Simulation summary

* BiSbSe₃ [#8]: DFT (r2SCAN) (remark: doubtful) average electron effective mass 0.16 m₀
* PtAl₄Ge [#123]: DFT-PBEsol volume per atom 17.7 Å³ per atom
* Bi₃O [#193]: DFT-PBEsol bulk modulus B0 75 GPa
* Zr₆Ge₂N [#162], (112̄0) plane strained biaxially by +2%: HISS computed band gap Eg 0.00 eV
* C₁₄H₈Te₂ [#14]: r²SCAN+D3(BJ) volume per atom 12.9 Å³ per atom
* Y2Hf2Ni3 [R-3m]: DFT (LDA) (remark: doubtful: it includes the strain energy of another functional's geometry) formation energy -0.30 eV/atom
* C11H15CuCl2N2O2 [P1], on the lattice of C11H15AuCl2N2O2: r²SCAN+D3(BJ) (remark: doubtful) harmonic mean of the directional hole effective masses 3.884 m₀
* CaLaIr₄As₄ [#123], (001) plane strained biaxially by +3%: DFT (r2SCAN) cell parameter a 4.165 angstrom, c-axis length 11.40 angstrom, density 10.47 g cm⁻³, mean distance to the closest neighbouring atom 2.643 angstrom, minimum distance from Ca to its nearest neighbors 3.293 angstrom, maximum first-shell Ca–neighbour separation r_max 3.493 angstrom
* Si₂H₂Cl₄ [#14]: DFT (LDA) computed minimum direct band gap 4.172 eV
* Hf2Mn3Fe [R-3m]: DFT-PBEsol formation energy -0.32 eV/atom
* LaAg2Pb2 [I4/mmm]: PBEsol+D3 (remark: doubtful: it includes the strain energy of another functional's geometry) formation energy -0.29 eV/atom
* MgY₂S₃ [#164]: DFT-PBEsol (remark: without LO-TO splitting) highest Γ-point phonon frequency 349 cm⁻¹